Simulation summary

HISS gives a V_O–N complex (2 N in place of 2 O next to the vacancy) near the a-SiO2/a-InGaZnO4 interface in model 2 (1.3 Å into the amorphous InGaZnO4 from interface 2) (remark: one site in one model; a metastable level in HSE06; the glass itself may hold the carrier; a nearby site is lower; a lower state of another sort isn't counted; the defect moves or rebonds away from this site; includes a wider rearrangement of the stack; the same calculation in HSE06 missed its lab check) a defect level (+3/+2) above E_V of a-InGaZnO4 of 2.97 eV.